Calculated properties

crystal, symmetry, case, theory, computed band gap [eV]
C20H28Br2O4, "P2_1/c, #14", P = 4 GPa, HSE06+D3, 4.76
Co2SbO6, "P-31m, #162", -, DFT-HSE06, 0.00
VTaCS2, "P3m1, #156", -, HSE06+D3(BJ), 0.00
NiV2Se6, "C2/m, #12", keeping the NiNb2Se6 lattice, HISS, 0.00